Relaxed structures from a DFT study of a Si vacancy near the interface of ZrO2/SiO2 on Si(001)

They can include metastable forms and reference structures, such as a clean host or a free molecule. Learned potentials proposed many of the starting structures, and made any amorphous part.

A periodic cell (H4O130Si121Zr33, charge -3, net moment 1 μB), relaxed in r2SCAN:
288
Lattice="10.8885 0 0 0 10.8885 0 1.0815 -0.3679 38.1182" pbc="T T T"
O 2.92 8.226 0.011
O 2.804 2.702 0.161
O 8.251 8.07 0.21
Si 9.392 9.226 0.341
Si 3.997 3.806 0.355
Si 1.548 1.702 0.463
Si 1.92 7.007 0.458
Si 4.024 9.343 0.495
Si 7.448 1.744 0.64
Si 7.131 6.939 0.55
Si 9.113 3.53 0.67
Si 0.14 8.095 1.643
Si 2.756 0.016 1.681
Si 5.607 2.692 1.742
Si 8.234 5.342 1.849
Si 2.988 5.428 1.774
Si 5.566 8.152 1.81
Si 8.4 10.846 1.804
Si 10.936 2.72 1.899
Si 4.212 1.278 3.093
Si 1.511 4.121 3.11
Si 9.649 6.756 3.125
Si 1.457 9.49 3.058
Si 9.732 1.248 3.246
Si 6.873 4.044 3.218
Si 4.288 6.766 3.209
Si 6.949 9.509 3.165
Si 2.877 2.704 4.425
Si 2.852 8.177 4.447
Si 8.298 2.644 4.506
Si 0.164 5.453 4.486
Si 5.607 5.411 4.598
Si 8.217 8.082 4.571
Si 0.183 10.79 4.563
Si 5.52 10.763 4.562
Si 6.923 1.286 5.848
Si 1.554 1.351 5.823
Si 9.7 4.05 5.813
Si 4.184 4.06 5.847
Si 1.544 6.793 5.816
Si 9.649 9.449 5.871
Si 4.219 9.309 6.018
Si 6.792 6.762 6.098
Si 2.925 0.018 7.172
Si 0.223 2.743 7.177
Si 5.623 2.73 7.17
Si 8.38 5.418 7.198
Si 3.098 5.663 7.179
Si 11.09 8.144 7.191
Si 8.241 10.773 7.217
Si 4.972 7.507 7.85
Si 1.669 4.207 8.439
Si 9.691 1.324 8.479
Si 4.322 1.363 8.547
Si 7.013 4.069 8.546
Si 6.83 9.34 8.525
Si 1.575 9.539 8.52
Si 9.742 6.802 8.564
Si 3.207 8.238 9.622
Si 5.695 5.671 9.656
Si 11.077 0.003 9.841
Si 3.003 2.844 9.819
Si 5.751 0.033 9.887
Si 8.391 2.709 9.87
Si 0.291 5.473 9.865
Si 8.383 8.207 9.898
Si 1.607 1.422 11.053
Si 4.417 4.243 11.144
Si 1.77 6.883 11.07
Si 9.754 4.108 11.182
Si 7.042 6.806 11.217
Si 4.384 9.567 11.193
Si 7.077 1.377 11.297
Si 9.755 9.55 11.268
Si 3.002 0.121 12.393
Si 11.119 2.683 12.434
Si 11.236 8.191 12.496
Si 5.725 2.812 12.591
Si 8.407 5.481 12.573
Si 3.046 5.561 12.552
Si 5.732 8.198 12.612
Si 8.385 -0.023 12.704
Si 1.61 4.081 13.685
Si 1.719 9.631 13.745
Si 9.841 1.348 13.931
Si 4.339 1.371 13.884
Si 9.837 6.842 13.887
Si 7.069 4.141 14.021
Si 4.316 6.946 14.049
Si 7.055 9.498 14.146
Si 2.689 2.546 15.05
Si 11.007 5.205 15.055
Si 0.615 0.208 15.168
Si 8.785 2.995 15.184
Si 3.342 8.812 15.215
Si 5.151 10.452 15.207
Si 5.922 5.79 15.311
Si 8.323 7.865 15.43
O 1.633 1.417 15.6
O 9.908 4.11 15.677
O 7.154 6.771 15.761
H 0.899 5.815 16.157
O 3.111 3.326 16.424
O 8.241 2.225 16.531
H 5.414 0.011 16.609
O 11.271 10.3 16.598
O 5.203 5.443 16.748
O 2.562 8.701 16.702
O 8.992 8.106 16.934
Si 1.353 9.398 17.552
O 6.533 3.568 17.94
Si 7.92 2.736 18.026
Si 2.646 3.38 17.968
O 10.107 5.93 18.006
O 1.124 3.982 18.104
Si 5.368 4.669 18.142
Si 9.854 7.524 18.185
O 11.289 8.272 18.234
O 9.278 3.494 18.534
O 2.723 1.911 18.619
O 3.879 4.221 18.642
Si 10.561 4.512 18.663
O 2.029 10.272 18.74
O 7.515 1.513 18.983
O 5.97 5.578 19.348
Si 2.137 0.767 19.588
O 9.055 7.743 19.617
O 0.635 1.267 19.976
O 6.699 10.081 19.974
O 10.78 4.761 20.241
Si 7.6 0.534 20.252
O 9.195 0.227 20.411
O 3 0.59 20.935
Si 6.411 5.188 20.859
Si 10.418 1.013 21.1
O 7.865 4.555 21.132
Si 9.248 7.994 21.215
Zr 6.01 8.808 21.317
O 5.334 4.141 21.509
O 10.455 8.928 21.546
O 6.383 6.655 21.571
O 7.179 1.172 21.666
O 3.321 5.721 21.81
O 10.04 2.402 21.91
Zr 9.785 4.464 21.867
O 4.156 8.214 21.97
O 7.905 8.593 22.023
O 9.367 6.603 22.099
O 2.885 3.139 22.232
Si 3.961 4.322 22.313
O 1.566 7.619 22.253
O 10.989 0.247 22.414
Si 3.045 7.152 22.482
O 5.434 10.26 22.605
Zr 3.205 1.066 22.895
O 11.332 4.798 23.22
Zr 0.703 9.204 23.172
O 2.58 9.93 23.345
Zr 7.621 6.635 23.378
O 5.049 1.973 23.528
Zr 6.667 0.839 23.571
O 1.552 1.793 23.805
O 6.496 5.027 23.948
Zr 10.427 1.521 24.048
O 3.943 4.507 23.984
O 8.884 4.885 24.002
O 8.431 2.027 24.064
O 3.37 7.176 24.147
O 5.916 7.622 24.119
Zr 4.456 9.2 24.179
Zr 1.889 3.768 24.281
Zr 10.461 6.009 24.827
O 11.478 7.832 24.765
O 10.628 10.589 24.849
O 8.741 7.473 24.854
O 6.233 10.151 24.959
O 3.733 0.362 25.064
Zr 7.535 3.624 25.144
Zr 5.062 5.96 25.114
O 10.964 3.096 25.363
O 6.595 1.697 25.603
Zr 4.498 2.298 25.626
O 1.403 5.485 25.583
O 2.661 3.048 26.092
O 5.626 4.067 26.113
Zr 2.151 7.336 26.137
O 3.725 8.802 26.105
O 6.699 6.335 26.465
O 8.561 9.806 26.618
O 9.788 6.03 26.712
O 3.778 6.063 26.663
Zr 6.735 -0.168 26.843
Zr 8.295 7.64 26.865
Zr 10.494 10.403 26.915
O 1.445 0.798 26.987
O 1.293 9.147 26.998
Zr 3.054 10.538 26.972
O 8.012 3.781 27.053
O 9.903 1.463 27.169
Zr 0.919 2.753 27.27
O 4.719 0.899 27.422
O 6.455 8.88 27.702
Zr 6.493 4.939 28.027
O 9.989 8.025 28.099
O 1.87 6.884 28.2
O 7.251 1.16 28.327
O 10.373 3.956 28.355
O 2.201 3.821 28.499
Zr 8.88 2.503 28.55
O 4.872 3.74 28.65
Zr 3.364 5.494 28.663
O 8.034 6.228 28.683
Zr 9.964 5.915 28.87
O 5.213 6.437 29.013
O 2.822 9.705 28.976
O 10.618 10.368 29.046
Zr 0.861 8.559 29.124
Zr 5.564 1.9 29.326
O 0.861 1.908 29.535
Zr 5.758 8.379 29.545
O 7.279 3.488 29.564
O 5.385 10.546 29.848
O 3.679 1.534 30.021
O 11.023 7.024 30.277
Zr 2.317 3.004 30.381
O 9.225 1.88 30.468
O 2.859 5.163 30.562
O 7.374 8.252 30.558
Zr 3.554 10.382 30.682
Zr 10.873 0.517 30.769
O 9.528 4.674 30.949
O 4.405 8.517 31.096
O 0.999 9.413 31.055
O 5.822 2.512 31.427
Zr 7.896 3.264 31.578
O 1.931 0.922 31.801
O 1.031 3.717 31.883
Si 7.684 8.438 32.131
Si 10.552 4.539 32.179
O 3.504 3.418 32.253
O 7.039 4.964 32.263
Zr 11.153 7.945 32.346
O 9.152 7.897 32.398
O 9.851 0.07 32.471
O 2.391 7.255 32.474
O 7.416 9.98 32.52
Si 4.821 2.623 32.711
Zr 2.504 5.215 32.675
O 7.805 1.727 32.832
O 11.202 5.872 32.809
O 3.158 9.875 32.917
O 6.496 7.611 32.958
Si 8.383 0.258 33.129
O 4.238 1.146 33.088
Si 2.72 0.521 33.188
O 4.712 5.971 33.179
Zr 4.048 8.006 33.196
O 9.753 3.634 33.303
Si 6.358 5.962 33.301
O 5.419 3.324 34.062
O 11.144 8.751 34.167
O 1.887 0.817 34.503
O 2.4 5.226 34.638
O 7.167 5.841 34.708
O 8.249 0.076 34.751
Si 9.963 3.458 34.961
O 3.381 7.625 35.049
O 11.49 2.907 35.296
O 3.464 2.544 35.534
O 8.769 2.512 35.465
O 9.606 4.925 35.525
O 9.209 7.473 35.453
Si 5.094 2.793 35.594
Si 10.7 8.153 35.6
O 6.181 1.561 35.709
Si 1.931 1.964 35.663
Si 8.444 6.064 35.706
Si 2.397 6.466 35.682
Si 7.796 1.242 35.781
O 11.776 6.993 35.929
O 5.422 3.766 36.858
O 10.748 9.209 36.855
O 1.836 1.246 37.107
O 2.794 5.876 37.138
O 7.793 5.985 37.186
O 8.13 0.767 37.272
H 10.658 3.547 37.438
H 5.744 9.532 37.385

A periodic cell (H4O130Si121Zr33, charge -3, net moment 1 μB), relaxed in r2SCAN:
288
Lattice="10.8885 0 0 0 10.8885 0 1.0815 -0.3679 38.1182" pbc="T T T"
O 2.876 2.748 0.142
O 8.338 8.128 0.207
Si 4.049 3.88 0.324
Si 9.476 9.29 0.318
Si 2.018 7.076 0.432
Si 1.617 1.755 0.463
Si 4.119 9.407 0.484
Si 7.519 1.823 0.623
Si 7.221 6.993 0.552
Si 9.194 3.6 0.666
Si 0.258 8.169 1.601
Si 2.846 0.078 1.681
Si 5.684 2.812 1.703
Si 8.489 0.036 1.762
Si 3.044 5.484 1.768
Si 5.647 8.206 1.801
Si 0.128 2.787 1.901
Si 8.332 5.412 1.863
Si 4.286 1.421 3.047
Si 1.582 4.18 3.134
Si 9.815 6.817 3.078
Si 1.557 9.539 3.067
Si 7.047 9.586 3.104
Si 9.802 1.31 3.235
Si 6.931 4.136 3.221
Si 4.357 6.814 3.197
Si 5.627 0.029 4.436
Si 8.395 8.164 4.437
Si 0.27 -0.037 4.543
Si 8.363 2.724 4.483
Si 2.96 2.796 4.469
Si 0.273 5.525 4.53
Si 2.937 8.2 4.476
Si 5.656 5.489 4.623
Si 1.622 1.392 5.835
Si 6.993 1.367 5.815
Si 9.75 4.112 5.818
Si 9.742 9.504 5.835
Si 4.229 4.176 5.947
Si 1.673 6.817 5.927
Si 7.005 6.91 5.912
Si 4.356 9.509 5.854
Si 2.969 0.006 7.179
Si 8.361 -0.007 7.156
Si 5.638 2.735 7.162
Si 0.233 2.751 7.18
Si 8.376 5.468 7.185
Si 0.219 8.152 7.189
Si 5.497 8.052 7.356
Si 3.114 5.658 7.463
Si 9.725 1.363 8.483
Si 6.968 4.109 8.522
Si 1.611 4.155 8.484
Si 1.608 9.49 8.521
Si 6.989 9.506 8.46
Si 4.319 1.373 8.552
Si 9.747 6.801 8.566
Si 5.492 5.495 9.746
Si 3.043 8.023 9.714
Si 11.061 -0.046 9.836
Si 5.698 -0.013 9.87
Si 8.335 2.704 9.864
Si 2.941 2.778 9.851
Si 11.109 5.422 9.9
Si 8.333 8.168 9.873
Si 1.561 1.354 11.083
Si 4.327 9.453 11.137
Si 9.681 4.07 11.206
Si 1.621 6.823 11.184
Si 6.915 6.77 11.157
Si 7.016 1.337 11.29
Si 4.331 4.104 11.253
Si 9.696 9.507 11.264
Si 2.963 0.023 12.382
Si 11.061 2.633 12.448
Si 8.295 5.445 12.548
Si 2.961 5.492 12.597
Si 5.665 8.148 12.613
Si 11.113 8.144 12.567
Si 8.327 -0.062 12.699
Si 5.661 2.706 12.657
Si 1.535 4.02 13.726
Si 1.66 9.574 13.76
Si 4.27 1.268 13.916
Si 9.781 1.297 13.942
Si 9.712 6.786 13.908
Si 6.999 4.097 14.032
Si 4.248 6.888 14.054
Si 6.993 9.447 14.147
Si 2.628 2.482 15.071
Si 10.921 5.161 15.062
Si 0.559 0.159 15.182
Si 8.721 2.95 15.191
Si 3.277 8.742 15.234
Si 5.089 10.367 15.239
Si 5.845 5.743 15.328
Si 8.239 7.812 15.455
O 1.562 1.371 15.637
O 9.836 4.064 15.701
O 7.057 6.738 15.801
H 0.805 5.805 16.15
O 3.08 3.267 16.434
O 8.173 2.18 16.536
H 5.362 -0.086 16.642
O 11.212 10.238 16.604
O 2.501 8.637 16.722
O 5.119 5.392 16.759
O 8.924 8.061 16.952
Si 1.295 9.346 17.566
O 6.493 3.548 17.947
Si 7.871 2.702 18.031
Si 2.604 3.332 17.975
O 10.05 5.885 18.015
O 1.081 3.939 18.096
Si 5.314 4.633 18.157
Si 9.795 7.478 18.196
O 11.23 8.225 18.249
O 9.239 3.445 18.536
O 2.683 1.862 18.621
O 3.831 4.173 18.663
Si 10.519 4.466 18.661
O 1.972 10.228 18.75
O 7.458 1.486 18.991
O 5.92 5.553 19.353
Si 2.096 0.723 19.594
O 9.003 7.704 19.63
O 0.601 1.239 19.987
O 6.671 10.051 19.982
O 10.752 4.72 20.237
Si 7.565 0.506 20.256
O 9.161 0.206 20.405
O 2.964 0.552 20.939
Si 6.389 5.168 20.858
Si 10.38 0.989 21.106
O 7.845 4.537 21.122
Si 9.225 7.971 21.221
Zr 5.989 8.782 21.329
O 5.32 4.118 21.517
O 10.438 8.902 21.534
O 6.368 6.635 21.571
O 7.155 1.148 21.671
O 3.304 5.699 21.814
O 10.01 2.38 21.915
Zr 9.761 4.44 21.867
O 4.132 8.194 21.968
O 7.888 8.572 22.038
O 9.35 6.581 22.107
O 2.871 3.117 22.231
Si 3.945 4.301 22.316
O 1.544 7.596 22.257
O 10.941 0.22 22.422
Si 3.024 7.131 22.483
O 5.408 10.243 22.61
Zr 3.189 1.045 22.893
O 11.313 4.776 23.216
Zr 0.681 9.185 23.17
O 2.556 9.91 23.349
Zr 7.605 6.62 23.382
O 5.032 1.957 23.527
Zr 6.648 0.82 23.576
O 1.53 1.772 23.794
O 6.478 5.01 23.945
O 3.926 4.486 23.988
O 8.867 4.869 24.007
Zr 10.408 1.502 24.057
O 8.413 2.009 24.068
O 3.353 7.159 24.148
O 5.897 7.608 24.113
Zr 4.435 9.183 24.181
Zr 1.87 3.747 24.277
Zr 10.448 5.994 24.822
O 11.461 7.818 24.766
O 8.729 7.462 24.851
O 10.618 10.572 24.859
O 6.214 10.136 24.964
O 3.715 0.349 25.061
Zr 7.517 3.61 25.142
Zr 5.047 5.945 25.113
O 10.953 3.08 25.365
O 6.576 1.684 25.604
Zr 4.482 2.289 25.621
O 1.391 5.471 25.576
O 2.647 3.035 26.09
O 5.612 4.056 26.116
Zr 2.135 7.323 26.134
O 3.711 8.788 26.106
O 6.69 6.326 26.458
O 8.545 9.804 26.615
O 9.783 6.027 26.71
O 3.766 6.054 26.662
Zr 6.718 -0.174 26.845
Zr 8.286 7.636 26.86
Zr 10.479 10.39 26.922
O 1.434 0.788 26.992
O 8.005 3.776 27.047
O 1.285 9.14 26.996
Zr 3.041 10.529 26.969
O 9.894 1.454 27.171
Zr 0.913 2.745 27.274
O 4.707 0.893 27.419
O 6.448 8.869 27.698
Zr 6.489 4.938 28.025
O 9.985 8.033 28.087
O 1.857 6.875 28.197
O 7.244 1.159 28.324
O 10.369 3.953 28.351
Zr 8.874 2.501 28.545
O 2.2 3.821 28.498
O 4.869 3.739 28.656
Zr 3.361 5.495 28.662
O 8.032 6.231 28.679
Zr 9.964 5.917 28.863
O 5.213 6.435 29.011
O 2.82 9.699 28.97
Zr 0.86 8.561 29.12
O 10.615 10.368 29.054
Zr 5.564 1.899 29.326
O 0.869 1.908 29.536
Zr 5.77 8.376 29.547
O 7.283 3.495 29.561
O 5.385 10.541 29.841
O 3.683 1.531 30.023
O 11.019 7.032 30.271
Zr 2.326 3.007 30.38
O 9.229 1.885 30.465
O 2.862 5.168 30.562
O 7.39 8.268 30.559
Zr 3.551 10.379 30.676
Zr 10.88 0.523 30.772
O 9.542 4.681 30.94
O 4.411 8.515 31.088
O 1.018 9.419 31.051
O 5.833 2.518 31.419
Zr 7.906 3.275 31.573
O 1.941 0.928 31.808
O 1.044 3.72 31.881
Si 7.703 8.455 32.132
O 3.518 3.426 32.248
Si 10.567 4.546 32.169
O 7.065 4.977 32.271
Zr 11.174 7.948 32.338
O 9.172 7.916 32.401
O 9.864 0.09 32.48
O 2.412 7.258 32.468
O 7.433 9.996 32.527
Si 4.835 2.632 32.706
Zr 2.519 5.221 32.676
O 7.814 1.744 32.833
O 11.219 5.878 32.801
O 3.179 9.885 32.909
O 6.516 7.625 32.958
Si 8.396 0.278 33.135
O 4.255 1.159 33.092
Si 2.739 0.529 33.19
O 4.74 5.981 33.187
Zr 4.074 8.014 33.184
O 9.77 3.645 33.296
Si 6.386 5.977 33.309
O 5.444 3.342 34.044
O 11.189 8.764 34.151
O 1.919 0.826 34.514
O 2.422 5.25 34.639
O 7.204 5.869 34.716
O 8.261 0.106 34.758
Si 9.991 3.481 34.952
O 3.406 7.657 35.036
O 11.515 2.921 35.29
O 9.252 7.506 35.447
O 8.79 2.549 35.461
O 3.488 2.579 35.521
O 9.648 4.955 35.509
Si 5.117 2.833 35.583
Si 10.745 8.181 35.59
O 6.203 1.603 35.72
Si 1.962 1.987 35.662
Si 8.49 6.096 35.703
Si 2.433 6.496 35.676
Si 7.817 1.282 35.782
O 11.812 7.018 35.938
O 5.446 3.837 36.821
O 10.809 9.258 36.826
O 1.884 1.287 37.116
O 2.867 5.927 37.127
O 7.869 6.024 37.196
O 8.167 0.823 37.274
H 10.739 3.646 37.442
H 5.848 9.611 37.386
O 4.118 7.909 38.094

A periodic cell (H4O130Si121Zr33, charge -2), relaxed in r2SCAN:
288
Lattice="10.8885 0 0 0 10.8885 0 1.0815 -0.3679 38.1182" pbc="T T T"
O 2.903 2.782 0.141
O 8.354 8.159 0.212
Si 4.077 3.913 0.327
Si 9.499 9.313 0.327
Si 2.047 7.115 0.446
Si 1.647 1.792 0.479
Si 4.139 9.452 0.504
Si 7.554 1.853 0.628
Si 7.262 7.006 0.572
Si 9.235 3.634 0.677
Si 0.283 8.203 1.612
Si 2.876 0.135 1.715
Si 5.716 2.843 1.703
Si 8.522 0.068 1.766
Si 3.073 5.516 1.774
Si 5.668 8.222 1.796
Si 0.167 2.83 1.926
Si 8.399 5.444 1.896
Si 4.31 1.498 3.09
Si 9.895 6.844 3.122
Si 1.567 9.59 3.066
Si 7.068 9.61 3.084
Si 9.832 1.341 3.24
Si 1.623 4.225 3.17
Si 6.977 4.151 3.217
Si 4.378 6.844 3.202
Si 5.661 0.067 4.42
Si 8.436 8.205 4.412
Si 8.407 2.752 4.498
Si 2.932 8.234 4.452
Si 0.295 0.011 4.561
Si 3.007 2.901 4.558
Si 5.686 5.494 4.601
Si 0.377 5.578 4.619
Si 7.019 1.385 5.806
Si 9.802 4.144 5.834
Si 7.068 6.899 5.841
Si 9.751 9.538 5.825
Si 4.336 9.563 5.794
Si 1.646 1.448 5.855
Si 1.807 6.896 6.043
Si 4.296 4.318 6.074
Si 2.955 0.015 7.18
Si 8.343 -0.014 7.154
Si 5.65 2.729 7.155
Si 0.31 2.841 7.222
Si 8.381 5.463 7.183
Si 5.476 8.016 7.18
Si 11.087 8.171 7.178
Si 3.52 6.091 7.845
Si 6.93 9.454 8.444
Si 4.303 1.379 8.542
Si 9.731 1.389 8.47
Si 6.988 4.067 8.518
Si 1.74 4.305 8.51
Si 1.54 9.528 8.515
Si 9.739 6.796 8.559
Si 5.383 5.375 9.644
Si 2.866 7.927 9.627
Si 5.642 -0.056 9.845
Si 11.003 -0.042 9.834
Si 8.317 2.666 9.861
Si 2.902 2.759 9.852
Si 11.068 5.39 9.904
Si 8.28 8.127 9.853
Si 4.257 9.358 11.043
Si 1.514 1.337 11.073
Si 6.806 6.719 11.072
Si 9.638 4.038 11.202
Si 1.526 6.795 11.207
Si 9.635 9.488 11.241
Si 6.974 1.294 11.265
Si 4.291 4.047 11.259
Si 2.909 -0.051 12.316
Si 11.02 2.612 12.449
Si 8.201 5.408 12.491
Si 5.622 2.658 12.647
Si 2.918 5.465 12.575
Si 5.599 8.1 12.561
Si 11.038 8.131 12.566
Si 8.276 -0.089 12.683
Si 1.493 4.005 13.718
Si 1.606 9.551 13.741
Si 4.209 1.206 13.863
Si 9.728 1.273 13.929
Si 9.62 6.753 13.861
Si 6.948 4.064 14.014
Si 4.198 6.856 14.031
Si 6.932 9.406 14.103
Si 2.586 2.45 15.042
Si 10.854 5.15 15.024
Si 0.512 0.145 15.159
Si 8.675 2.932 15.178
Si 3.226 8.71 15.204
Si 5.037 10.328 15.203
Si 5.798 5.713 15.304
Si 8.181 7.784 15.433
O 1.511 1.357 15.626
O 9.789 4.047 15.686
O 7.005 6.708 15.79
H 0.711 5.84 16.105
O 3.064 3.233 16.401
O 8.127 2.175 16.532
H 5.32 -0.118 16.602
O 11.165 10.216 16.578
O 5.079 5.357 16.737
O 2.454 8.607 16.697
O 8.871 8.042 16.933
Si 1.251 9.324 17.531
Si 2.575 3.327 17.935
Si 7.849 2.7 18.027
O 6.468 3.541 17.976
O 10 5.884 18.02
O 1.057 3.948 18.057
Si 5.281 4.624 18.145
Si 9.747 7.479 18.181
O 11.185 8.217 18.234
O 9.223 3.437 18.524
O 2.631 1.858 18.591
O 3.798 4.155 18.645
Si 10.496 4.464 18.635
O 1.93 10.212 18.715
O 7.466 1.484 19.003
O 5.875 5.567 19.334
Si 2.035 0.712 19.538
O 8.979 7.734 19.631
O 11.429 1.222 19.945
O 6.625 10.09 20.026
O 10.739 4.704 20.219
Si 7.517 0.548 20.298
O 9.1 0.22 20.518
Si 6.364 5.185 20.831
O 2.915 0.544 20.889
Si 10.37 0.999 21.117
O 7.822 4.548 21.09
Si 9.193 7.99 21.223
Zr 5.959 8.799 21.348
O 5.299 4.133 21.5
O 6.348 6.645 21.558
O 10.388 8.932 21.583
O 7.056 1.222 21.687
Zr 9.728 4.456 21.833
O 3.266 5.732 21.757
O 10.016 2.393 21.934
O 4.108 8.218 21.957
O 9.325 6.588 22.093
O 7.855 8.579 22.052
O 2.864 3.125 22.21
Si 3.912 4.338 22.268
O 1.524 7.626 22.258
O 11.018 0.257 22.411
Si 3.005 7.152 22.469
O 5.344 10.291 22.629
Zr 3.164 1.004 22.806
O 11.297 4.794 23.196
Zr 0.665 9.199 23.186
Zr 7.583 6.625 23.376
O 2.556 9.936 23.359
Zr 6.591 0.85 23.596
O 4.906 1.953 23.654
O 1.608 1.787 23.811
O 3.871 4.556 23.928
O 6.465 5.007 23.928
Zr 10.43 1.524 24.046
O 8.857 4.865 23.997
O 8.413 1.989 24.079
O 3.337 7.177 24.135
O 5.882 7.614 24.11
Zr 1.853 3.807 24.224
Zr 4.424 9.197 24.22
Zr 10.424 6.009 24.815
O 8.721 7.453 24.849
O 11.454 7.827 24.779
O 10.641 10.596 24.85
O 6.241 10.14 24.963
Zr 7.519 3.615 25.138
Zr 5.031 5.933 25.095
O 3.724 0.302 25.159
O 10.987 3.08 25.339
O 6.588 1.676 25.632
O 1.382 5.462 25.551
Zr 4.528 2.2 25.8
O 2.701 3.025 26
O 5.596 4.017 26.072
Zr 2.132 7.302 26.139
O 3.726 8.737 26.139
O 6.7 6.286 26.444
O 3.756 6.015 26.645
O 8.592 9.778 26.619
O 9.787 6.01 26.703
Zr 6.779 -0.216 26.861
Zr 8.301 7.603 26.871
Zr 10.513 10.406 26.925
O 1.479 0.786 27.013
O 8.01 3.756 27.042
O 1.296 9.128 27.01
Zr 3.049 10.463 27.024
O 9.936 1.464 27.159
Zr 0.948 2.738 27.253
O 4.743 0.88 27.466
O 6.487 8.837 27.703
Zr 6.51 4.917 28.027
O 9.992 7.984 28.118
O 1.863 6.848 28.195
O 7.29 1.138 28.323
O 10.408 3.944 28.332
O 2.263 3.765 28.463
Zr 8.91 2.494 28.559
O 4.911 3.692 28.63
Zr 3.373 5.474 28.658
O 8.041 6.205 28.68
Zr 9.981 5.898 28.886
O 5.223 6.409 29.002
O 2.832 9.661 29.013
O 10.629 10.353 29.047
Zr 0.86 8.539 29.142
Zr 5.618 1.875 29.365
O 0.886 1.897 29.544
O 7.319 3.48 29.569
Zr 5.797 8.345 29.563
O 5.425 10.517 29.848
O 3.723 1.511 30.036
O 11.049 6.999 30.284
Zr 2.35 2.98 30.384
O 9.252 1.87 30.469
O 2.867 5.133 30.547
O 7.412 8.235 30.577
Zr 3.595 10.364 30.7
Zr 10.901 0.505 30.786
O 9.579 4.668 30.929
O 4.449 8.496 31.097
O 1.001 9.402 31.064
O 5.863 2.515 31.432
Zr 7.938 3.268 31.596
O 1.966 0.911 31.811
O 1.073 3.699 31.886
Si 7.73 8.436 32.15
O 3.546 3.414 32.249
Si 10.598 4.53 32.166
O 7.101 4.972 32.288
O 9.198 7.894 32.413
Zr 11.199 7.929 32.366
O 9.89 0.092 32.493
O 2.445 7.239 32.468
O 7.466 9.981 32.531
Si 4.861 2.622 32.718
Zr 2.546 5.204 32.692
O 7.832 1.73 32.836
O 11.25 5.857 32.807
O 3.204 9.871 32.906
O 6.541 7.614 32.98
Si 8.419 0.267 33.149
O 4.281 1.143 33.087
Si 2.763 0.516 33.199
O 4.768 5.967 33.2
Zr 4.104 7.997 33.201
O 9.786 3.633 33.284
Si 6.416 5.964 33.333
O 5.471 3.335 34.05
O 11.213 8.759 34.163
O 1.952 0.815 34.528
O 2.448 5.253 34.65
O 7.229 5.86 34.74
O 8.277 0.101 34.769
Si 10.016 3.474 34.948
O 3.426 7.659 35.04
O 11.54 2.913 35.278
O 8.812 2.546 35.451
O 3.514 2.58 35.519
O 9.682 4.951 35.495
O 9.277 7.502 35.46
Si 5.143 2.836 35.595
Si 10.767 8.182 35.607
O 6.227 1.605 35.734
Si 1.989 1.986 35.671
Si 8.524 6.087 35.721
Si 2.456 6.499 35.691
Si 7.84 1.283 35.792
O 11.833 7.015 35.947
O 5.474 3.855 36.818
O 10.839 9.267 36.831
O 1.909 1.308 37.133
O 2.905 5.954 37.142
O 7.927 6.004 37.222
O 8.206 0.838 37.283
H 5.86 9.664 37.405
H 10.783 3.676 37.451
O 4.127 7.966 38.109
